First-principles data

Calculations on trigonal BaAg2Se2 (#164) with HSEsol yield a net magnetic moment μ of 0.0 μB/atom.
With r2SCAN+U, we obtain for orthorhombic Sr3FeO5 (#71) a max. atomic moment of 3.47 μB, a Js of 0.36 T, an unsigned degree of spin polarisation at EF of 100 % and an energy change from FM to the most stable non-FM ordering of 5 meV per magnetic atom.
With HSE06 hybrid DFT, we obtain for monoclinic PON (#9) a theoretical min. direct gap of 7.28 eV.
Calculations on monoclinic Cs2Hf6O13 (#12) with r2SCANh yield an E_f of -3.5 eV/atom.
With r2SCAN meta-GGA, we obtain for trigonal CsCu3S2 (#164) an E_f of -0.6 eV/atom.
With r2SCAN+D4, we obtain for monoclinic As2O3 (#7) a theoretical density of 4.11 g/cc. When As2O3 (arsenolite, Fd-3m) is measured, the density is 3.89 g/cm³ (molecular As4O6 form).
Calculations on BaGaH4 (C2/m) with HSE06 hybrid DFT yield an E_f of -0.3 eV/atom.
With r2SCAN meta-GGA, we obtain for tetragonal MgFe2Ge2 (#139) a bulk elastic modulus of 96 GPa.
With DFT (PBE), we obtain for orthorhombic LiSrBi (#62) a theoretical density of 5.72 g/cc, an energy above the lowest-energy combination of other phases of -79 meV/atom and a cohesive energy of 2.76 eV/atom.
Calculations on LiBeSb (P63mc) with r2SCAN+rVV10 yield an E_f of -0.3 eV/atom.
With r2SCAN meta-GGA, we obtain for CaC2-type BaC2 a theoretical density of 3.86 g/cc and a cohesive energy of 5.84 eV/atom. Measurements on it find a density of 3.9 g/cm³ (X-ray density).
Calculations on rhombohedral CaNiO2 (#166) with r2SCAN+U yield an E_f of -2.2 eV/atom.
Calculations on tetragonal HfNbGe (#139) with r2SCAN meta-GGA yield an average volume per atom of 18 Å3/atom.
Calculations on tetragonal Nb5B2P (#140) with PBEsol, harmonic yield a lowest Γ-point optical phonon frequency (PBEsol, negative if imaginary) of 176 cm⁻¹, a PBEsol maximum zone-center phonon frequency without the nonanalytic term of 595 cm⁻¹, a lowest phonon frequency at cell-doubling q-points (PBEsol, negative if imaginary) of 118 cm⁻¹, a most negative phonon frequency (PBEsol, 0 if no imaginary modes) of 0 cm⁻¹, a maximum phonon frequency (PBEsol) of 601 cm⁻¹ and a PBEsol mean phonon frequency ⟨ω⟩ of 310 cm⁻¹.
Calculations on rhombohedral CsBaF3 (#161) with r2SCAN meta-GGA yield an E_f of -3.6 eV/atom.
Calculations on orthorhombic BaCu2O2 (#33) with r2SCAN meta-GGA yield an E_f of -1.4 eV/atom.
With r2SCAN+rVV10, we obtain for Ti2Te2S (R-3m) an average volume per atom of 22 Å3/atom.
With DFT (PBE), we obtain for tetragonal Ta3GeC (#140) an average volume per atom of 15 Å3/atom.
Calculations on magnesite (MgCO3) (R-3c) with AFQMC on cohesion (with the RPA's size correction) yield an AFQMC atomization energy per atom of 5.71 eV/atom and a correlation share of E_coh of 33 %. Measurements on it find a cohesive energy of 2707.7 kJ/mol (298 K).
With HSEsol, we obtain for hexagonal BaAgSb (#194) an E_f of -0.9 eV/atom.
With r2SCAN+U, we obtain for trigonal K2Mn3V2O9 (#164) (remark: the magnetic order is undecided) a net magnetic moment μ of 0.3 μB/atom.
With r2SCAN+U, we obtain for rhombohedral Zn2MnWO6 (#146) a theoretical density of 7.05 g/cc and an energy above the lowest-energy combination of other phases of 91 meV/atom.
Calculations on Mn2CoPdN (P4/mmm) with r2SCAN meta-GGA yield an E_f of -0.4 eV/atom.
Calculations on trigonal PdO2 (#164) with vdW-DF-cx yield a net magnetic moment μ of 0.0 μB/atom.